{"formula": "MoO3", "sg": "P63cm", "xc": "r2SCAN+U with the gap of HSE06, with independent particles", "extinction coefficient κ of the film at a wavelength of 248 nm": 1.51, "real part of the film's complex refractive index at 248 nm": 3.36}
{"formula": "Zr3TiTa16N24", "sg": "C2/m", "xc": "r2SCAN, with independent particles", "extinction coefficient κ of the film at a wavelength of 248 nm": 1.19, "real part of the film's complex refractive index at 248 nm": 2.62}
{"formula": "Co3Ru", "sg": "P-6m2", "xc": "r2SCAN, with independent particles", "extinction coefficient κ of the film at a wavelength of 248 nm": 2.68, "real part of the film's complex refractive index at 248 nm": 1.06}
{"formula": "NbV3O10", "sg": "P21", "xc": "r2SCAN+U with the gap of HSE06, with independent particles", "extinction coefficient κ of the film at a wavelength of 248 nm": 1.33, "real part of the film's complex refractive index at 248 nm": 2.65}
{"formula": "Rb2Zn3Te4", "sg": "Ibam", "xc": "r2SCAN with the gap of HSE06, with independent particles", "extinction coefficient κ of the film at a wavelength of 248 nm": 1.69, "real part of the film's complex refractive index at 248 nm": 2.79}
{"formula": "BiAl2S4", "sg": "P4/nnc", "xc": "r2SCAN with the gap of HSE06, with independent particles", "extinction coefficient κ of the film at a wavelength of 248 nm": 1.81, "real part of the film's complex refractive index at 248 nm": 2.11}
{"formula": "Li3In2AlTe6", "sg": "I-42d", "xc": "r2SCAN with the gap of HSE06, with independent particles", "extinction coefficient κ of the film at a wavelength of 248 nm": 1.45, "real part of the film's complex refractive index at 248 nm": 2.86}
{"formula": "Zr2Al4C5", "sg": "R-3m", "xc": "r2SCAN+D4, with independent particles", "extinction coefficient κ of the film at a wavelength of 248 nm": 1.44, "real part of the film's complex refractive index at 248 nm": 2.85}
{"formula": "Li5AgIn4Al2Te12", "sg": "I-4", "xc": "r2SCAN with the gap of HSE06, with independent particles", "extinction coefficient κ of the film at a wavelength of 248 nm": 1.52, "real part of the film's complex refractive index at 248 nm": 2.79}
{"formula": "SbCl3", "sg": "R-3c", "xc": "r2SCAN with the gap of HSE06, with independent particles", "extinction coefficient κ of the film at a wavelength of 248 nm": 1.03, "real part of the film's complex refractive index at 248 nm": 2.66}
{"formula": "InTiNbO6", "sg": "P4_2nm", "xc": "r2SCAN with the gap of HSE06, with independent particles", "extinction coefficient κ of the film at a wavelength of 248 nm": 0.90, "real part of the film's complex refractive index at 248 nm": 3.08}
{"formula": "BaOs2P2", "sg": "I4/mmm", "xc": "r2SCAN, with independent particles", "extinction coefficient κ of the film at a wavelength of 248 nm": 1.33, "real part of the film's complex refractive index at 248 nm": 2.36}